Formula & Space group & Theory & Remark & CBM effective mass [mₑ] \\
\hline
Al2 S1 Te2 & Imm2, No. 44 & DFT-LDA & doubtful & 0.34 \\